substitutional Sc at a site 4.4 Å below the Ir(111) surface | BEEF-vdW on rescaled rev-vdW-DF2 geometries (remark: the same calculation in rev-vdW-DF2 missed its lab check on pure metals) | substitution energy (Sc taken from solid Sc, Ir returned to solid Ir): -2.07 eV
Si-terminated CoSi$_2$(111) slab with Ge substituted at one Si site 1.5 Å below the surface | RPBE on rescaled rev-vdW-DF2 geometries (remark: the same calculation in rev-vdW-DF2 missed its lab check on pure metals; the thin clean slab is slightly more stable with its upper planes slid) | substitution energy (Ge taken from solid Ge, Si returned to solid Si): 0.77 eV | segregation energy (from the like site 6.1 Å deep, negative if this site is favored): 0.04 eV
one Ni atom filling a single Al vacancy 2.2 Å beneath the Al/Ir-terminated (110) facet of IrAl | rev-vdW-DF2 (remark: this method missed its lab check on pure metals) | substitution energy (Ni taken from ferromagnetic solid Ni, Al returned to solid Al): 2.26 eV | segregation energy (from the like site 4.4 Å deep, negative if this site is favored): -0.05 eV
Sb in place of one Ru atom 4.6 Å below the Ru(10-10) surface | BEEF-vdW on rescaled rev-vdW-DF2 geometries (remark: the same calculation in rev-vdW-DF2 missed its lab check on pure metals) | substitution energy (Sb taken from gaseous SbH3 minus 3/2 H2, Ru returned to solid Ru): -0.48 eV
one Ti atom filling a single Al vacancy 4.2 Å beneath the Al/Ru-terminated (110) facet of RuAl | rev-vdW-DF2 (remark: this method missed its lab check on pure metals) | substitution energy (Ti taken from solid Ti, Al returned to solid Al): -0.64 eV
Mg in place of one Rh atom 2.2 Å below the Rh(111) surface | RPBE on rescaled rev-vdW-DF2 geometries (remark: the same calculation in rev-vdW-DF2 missed its lab check on pure metals) | substitution energy (Mg taken from solid Mg, Rh returned to solid Rh): -0.96 eV | segregation energy (from the like site 4.3 Å deep, negative if this site is favored): -0.37 eV
substitutional Ti at a site 2.4 Å below the Al(111) surface | r2SCAN+rVV10 on rescaled rev-vdW-DF2 geometries (remark: the same calculation in rev-vdW-DF2 missed its lab check on pure metals) | substitution energy (Ti taken from solid Ti, Al returned to solid Al): -1.11 eV | segregation energy (from the like site 4.7 Å deep, negative if this site is favored): 0.23 eV
Si_Ni antisite 1.7 Å below the Ni/Si-terminated NiSi(111) surface, b < a < c setting | rev-vdW-DF2 (remark: this method missed its lab check on pure metals; metastable, as the impurity lies lower away from the site) | substitution energy (Si taken from solid Si, Ni returned to ferromagnetic solid Ni): 1.95 eV | segregation energy (from the like site 4.0 Å deep, negative if this site is favored): -0.44 eV
Sb in place of one Co atom in the top plane of the ferromagnetic Co(0001) surface | rev-vdW-DF2 (remark: this method missed its lab check on pure metals) | substitution energy (Sb taken from gaseous SbH3 minus 3/2 H2, Co returned to ferromagnetic solid Co): -2.89 eV | segregation energy (from the like site 4.0 Å deep, negative if this site is favored): -2.25 eV
Zn in place of one Ta atom 3.3 Å below the Si-terminated TaSi2(10-12) surface | RPBE on rescaled rev-vdW-DF2 geometries (remark: the same calculation in rev-vdW-DF2 missed its lab check on pure metals) | substitution energy (Zn taken from solid Zn, Ta returned to solid Ta): 3.10 eV | segregation energy (from the like site 4.2 Å deep, negative if this site is favored): -0.50 eV
substitutional Zn at a site 3.9 Å below the Pd(100) surface | RPBE on rescaled rev-vdW-DF2 geometries (remark: the same calculation in rev-vdW-DF2 missed its lab check on pure metals) | substitution energy (Zn taken from solid Zn, Pd returned to solid Pd): -1.47 eV
Al in place of one Mo atom 2.4 Å below the Si-terminated hexagonal MoSi2(10-11) surface | rev-vdW-DF2 (remark: this method missed its lab check on pure metals) | substitution energy (Al taken from solid Al, Mo returned to solid Mo): 2.37 eV | segregation energy (from the like site 4.6 Å deep, negative if this site is favored): -0.51 eV
Al in place of one Ir atom 3.5 Å below the Si-terminated IrSi(011) surface, axes b < a < c | BEEF-vdW on rescaled rev-vdW-DF2 geometries (remark: the same calculation in rev-vdW-DF2 missed its lab check on pure metals; a whole plane shifted sideways, so it may depend on the slab's size) | substitution energy (Al taken from solid Al, Ir returned to solid Ir): 0.47 eV
Ni-terminated δ-Ni$_2$Si(100) with Pt substituted for one Ni atom 3.8 Å below the surface, b < a < c setting | rev-vdW-DF2 (remark: this method missed its lab check on pure metals; the clean slab may be magnetic) | substitution energy (Pt taken from solid Pt, Ni returned to ferromagnetic solid Ni): 0.06 eV
B in place of one Ni atom in the top plane of the ferromagnetic Ni(100) surface | RPBE on rescaled rev-vdW-DF2 geometries (remark: the same calculation in rev-vdW-DF2 missed its lab check on pure metals) | substitution energy (B taken from gaseous BH3 minus 3/2 H2, Ni returned to ferromagnetic solid Ni): -1.03 eV | segregation energy (from the like site 5.2 Å deep, negative if this site is favored): -0.96 eV
Sn in place of one Si atom 4.2 Å below the Si-terminated MnP-type RhSi(011) surface, axes b < a < c | r2SCAN+rVV10 on rescaled rev-vdW-DF2 geometries (remark: the same calculation in rev-vdW-DF2 missed its lab check on pure metals) | substitution energy (Sn taken from solid α-Sn, Si returned to solid Si): 1.66 eV
S substituting for one Sc atom at a depth of 2.6 Å in Al/Sc-terminated Al$_3$Sc(111), S moves off-site on relaxation | RPBE on rescaled rev-vdW-DF2 geometries (remark: the same calculation in rev-vdW-DF2 missed its lab check on pure metals) | substitution energy (S taken from gaseous H2S minus H2, Sc returned to solid Sc): 2.01 eV | segregation energy (from the like site 4.9 Å deep, negative if this site is favored): -0.76 eV
Si-terminated NbSi$_2$(10-12) slab with Ge substituted at one Si site 4.1 Å below the surface | rev-vdW-DF2 (remark: this method missed its lab check on pure metals) | substitution energy (Ge taken from solid Ge, Si returned to solid Si): 0.39 eV
substitutional Cl on one Si site 4.4 Å below the Si-terminated C54-TiSi$_2$(111) surface, unit cell with a < b < c | BEEF-vdW on rescaled rev-vdW-DF2 geometries (remark: the same calculation in rev-vdW-DF2 missed its lab check on pure metals; the clean surface is partly reconstructed) | substitution energy (Cl taken from gaseous HCl minus ½ H2, Si returned to solid Si): 2.40 eV
(110) face of molybdenum with one palladium atom incorporated substitutionally in its first atomic layer | rev-vdW-DF2 (remark: this method missed its lab check on pure metals) | substitution energy (Pd taken from solid Pd, Mo returned to solid Mo): -0.44 eV | segregation energy (from the like site 4.4 Å deep, negative if this site is favored): -1.29 eV
Si-terminated PtSi(011) with one Si atom in the surface plane replaced by Ta, b < a < c setting, Ta relaxes off-site | r2SCAN+rVV10 on rescaled rev-vdW-DF2 geometries (remark: the same calculation in rev-vdW-DF2 missed its lab check on pure metals; a host atom moved far off its site) | substitution energy (Ta taken from solid Ta, Si returned to solid Si): 2.50 eV | segregation energy (from the like site 5.1 Å deep, negative if this site is favored): 0.56 eV
F substituting for one Rh atom at a depth of 2.3 Å in Al/Rh-terminated RhAl(110), F moves off-site on relaxation | RPBE on rescaled rev-vdW-DF2 geometries (remark: the same calculation in rev-vdW-DF2 missed its lab check on pure metals; metastable, as the impurity lies over 1 eV lower away from the site) | substitution energy (F taken from gaseous HF minus ½ H2, Rh returned to solid Rh): 2.89 eV | segregation energy (from the like site 4.3 Å deep, negative if this site is favored): -0.55 eV
substitutional Al at the Mo site 1.5 Å below the Si-terminated Mo$_3$Si(110) surface | r2SCAN+rVV10 on rescaled rev-vdW-DF2 geometries (remark: the same calculation in rev-vdW-DF2 missed its lab check on pure metals) | substitution energy (Al taken from solid Al, Mo returned to solid Mo): 0.54 eV | segregation energy (from the like site 4.1 Å deep, negative if this site is favored): -0.19 eV
substitutional I at a site 2.2 Å below the Ti(0001) surface | BEEF-vdW on rescaled rev-vdW-DF2 geometries (remark: the same calculation in rev-vdW-DF2 missed its lab check on pure metals; magnetic, but relaxed without spin) | substitution energy (I taken from gaseous HI minus ½ H2, Ti returned to solid Ti): 1.28 eV
substitutional Si at a site 3.7 Å below the Cu(110) surface | RPBE on rescaled rev-vdW-DF2 geometries (remark: the same calculation in rev-vdW-DF2 missed its lab check on pure metals) | substitution energy (Si taken from solid Si, Cu returned to solid Cu): -0.19 eV
P substituting for one Ni atom at a depth of 0.2 Å in Al/Ni-terminated NiAl(110), P moves off-site on relaxation | rev-vdW-DF2 (remark: this method missed its lab check on pure metals) | substitution energy (P taken from gaseous PH3 minus 3/2 H2, Ni returned to ferromagnetic solid Ni): 0.07 eV | segregation energy (from the like site 4.2 Å deep, negative if this site is favored): -1.82 eV
Co/Si-terminated CoSi(100) with one Si atom in the outermost plane replaced by C | RPBE on rescaled rev-vdW-DF2 geometries (remark: the same calculation in rev-vdW-DF2 missed its lab check on pure metals; the clean slab may be magnetic) | substitution energy (C taken from gaseous CH4 minus 2 H2, Si returned to solid Si): 3.85 eV
As in place of one N atom in the top plane of the N-terminated ε-TaN(10-11) surface, As moves off-site on relaxation | rev-vdW-DF2 (remark: this method missed its lab check on pure metals; metastable, as the impurity lies lower away from the site) | substitution energy (As taken from gaseous AsH3 minus 3/2 H2, N returned to gaseous NH3 minus 3/2 H2): -0.43 eV | segregation energy (from the like site 4.8 Å deep, negative if this site is favored): -5.10 eV
Ti in place of one Pt atom in the top plane of the Pt(111) surface | rev-vdW-DF2 (remark: this method missed its lab check on pure metals) | substitution energy (Ti taken from solid Ti, Pt returned to solid Pt): -3.12 eV | segregation energy (from the like site 4.6 Å deep, negative if this site is favored): 0.88 eV
Zn occupying a single Al vacancy 2.7 Å below the γ-TiAl(110) surface with Al termination, orientation given in four-atom-cell notation | RPBE on rescaled rev-vdW-DF2 geometries (remark: the same calculation in rev-vdW-DF2 missed its lab check on pure metals) | substitution energy (Zn taken from solid Zn, Al returned to solid Al): 0.42 eV | segregation energy (from the like site 5.5 Å deep, negative if this site is favored): -0.01 eV